First-principles data

Calculations on F<sub>O</sub> (site 5 of 5) in NaTePO<sub>5</sub> in P-1, triclinic (1 in 20) with r2SCAN0 yield a theoretical HOMO-LUMO energy gap ΔE<sub>HL</sub> of 2.665 eV, a total spin moment m<sub>s</sub> of the cell of 1 μB and a max. atomic spin moment m<sub>s</sub> of 0.191 μB.
Calculations on Mo<sub>2</sub>Si<sub>3</sub>C<sub>5</sub> in Imm2, orthorhombic with MS1 yield a density of states N(E) averaged over approximately E<sub>F</sub> ± 0.2 eV of 0.296 states/eV per atom.
Calculations on Sn<sub>2</sub>Hg<sub>2</sub>Ag<sub>3</sub>CuS<sub>4</sub>Se<sub>4</sub> in P1, triclinic with HSE06 yield a theoretical electronic band gap of 0.42 eV.
With HSE06, we obtain for Li<sub>Ga</sub> (12-fold site) in Ga<sub>5</sub>IrZr in P4/mmm, tetragonal (1 in 20) a density of states N(E) averaged over approximately E<sub>F</sub> ± 0.4 eV of 0.285 states/eV per atom.
Calculations on a (001)-oriented slab of rhodium (about 9 Å thick, with Ru for the outermost Rh) with PBEsol yield a density of states N(E) averaged over approximately E<sub>F</sub> ± 0.2 eV of 1.494 states/eV per atom.
Calculations on VRbCl<sub>6</sub> (010) in C2/m, monoclinic (17.2 Å film) with TM (remark: doubtful: it includes the strain energy of another functional's geometry) yield an E<sub>surf</sub> of 0.09 J/m^2.
Calculations on N<sub>Te</sub> in A15 Nb<sub>3</sub>Te (1 in 8) with HSE12s yield a density of states N(E) averaged over approximately E<sub>F</sub> ± 0.4 eV of 0.409 states/eV per atom.
Calculations on neutral V<sub>Ag</sub> in Al<sub>4</sub>Cu<sub>2</sub>Ag in R-3m, rhombohedral (28-atom cell) with HSE06 yield a density of states N(E) averaged over approximately E<sub>F</sub> ± 0.4 eV of 0.236 states/eV per atom.
Calculations on the (001) surface of TaRh2 in I41/amd (6.0 Å film) with PBEsol yield a theoretical electronic band gap of 0.00 eV.
With r2SCAN, we obtain for GaAlCu<sub>2</sub>Y in Fmm2, orthorhombic an atomic volume of 17.1 Å³ per atom.
Calculations on CoRb<sub>2</sub>I<sub>4</sub> in P2<sub>1</sub>/m, monoclinic with PBEsol+DMFT yield a largest long-lived d-shell local moment in the paramagnetic state of 2.900 μB and a maximum equal-time d-shell moment of 2.921 μB.
Calculations on Li<sub>Ga</sub> (site 2 of 3) in Ga<sub>7</sub>Te<sub>10</sub> in R32, rhombohedral (1 in 14) with r2SCAN yield a substitution energy of -0.75 eV.
With PBEsol, we obtain for FeOsBaO<sub>6</sub> (11-20) in P312, trigonal (10.2 Å film) (remark: doubtful) a total magnetic moment per atom of 0.33 Bohr magnetons per atom.
Calculations on B20 chromium monogermanide in P2<sub>1</sub>3, cubic with LDA yield a total magnetic moment per atom of 0.16 Bohr magnetons per atom.
Calculations on In<sub>3</sub>ZnAg<sub>3</sub> in P6<sub>3</sub>/mmc, hexagonal with r2SCAN+D3(BJ)-ATM yield an atomic volume of 20.1 Å³ per atom.
With r2SCAN, we obtain for Pd substituting for Co in TiCoNiAl in F-43m (1 in 8) a substitution energy of -0.40 eV.
With HSE06, we obtain for Pd<sub>Mo</sub> in Cr3Si-type PtMo<sub>3</sub> (8.33% Pd) (remark: doubtful) a density of states N(E) averaged over approximately E<sub>F</sub> ± 0.4 eV of 0.612 states/eV per atom.
With PBEsol, we obtain for Si<sub>Ge</sub> in SnCdGeO<sub>4</sub> in Pmc2<sub>1</sub>, orthorhombic (1 in 4) a theoretical widest gap in the density of states around E<sub>F</sub> of 0.794 eV and a theoretical HOMO-LUMO energy gap ΔE<sub>HL</sub> of 0.794 eV.
Calculations on V<sub>2</sub>Al<sub>2</sub>O<sub>7</sub> in C2/c, monoclinic with r2SCAN yield a lattice parameter a of 6.466 Å, a length of lattice vector b of 8.013 Å, a lattice parameter c of 10.09 Å, a volumetric mass density of 3.560 g/cm^3, a ⟨d<sub>NN</sub>⟩ of 1.771 Å and an angle between the a and c axes of the conventional cell of 107.0 °.
Calculations on ferroelectric rubidium dihydrogen phosphate in Fdd2, orthorhombic with r2SCANh yield a theoretical widest gap in the density of states around E<sub>F</sub> of 6.913 eV and a theoretical HOMO-LUMO energy gap ΔE<sub>HL</sub> of 6.913 eV.
Calculations on Ni<sub>3</sub>Fe<sub>2</sub>Mn<sub>5</sub> in P4/mmm, tetragonal with MEAM (force field) (remark: without LO-TO splitting) yield a highest-frequency Γ mode without LO–TO splitting of 303 1/cm.
With PBEsol, we obtain for Co6BGe2 in P-62m a density of states N(E) averaged over approximately E<sub>F</sub> ± 0.4 eV of 1.165 states/eV per atom, a spin polarization near the Fermi level of -49.82 %, a max. atomic spin moment m<sub>s</sub> of 0.995 μB, a spin-orbit-induced magnetic anisotropy energy (positive for an easy axis) of 0.041 meV/atom, a magnetocrystalline anisotropy energy density (positive for an easy axis) of 0.641 MJ/m³ and an orbital moment m<sub>orb</sub> of the most strongly magnetic element of 0.040 μB.
Calculations on NP-SnPdLa (001) (15.8 Å film) with r2SCAN yield a ⟨d<sub>NN</sub>⟩ of 2.831 Å, a height difference between the highest and lowest nuclei in the film of 14.53 Å and a separation of the closest pair of atoms of 2.672 Å.
Calculations on Mn<sub>Ta</sub> in trirutile nickel tantalate (1 in 8) with HSE06 yield a theoretical widest gap in the density of states around E<sub>F</sub> of 1.981 eV, a theoretical HOMO-LUMO energy gap ΔE<sub>HL</sub> of 0.186 eV and a max. atomic spin moment m<sub>s</sub> of 2.832 μB.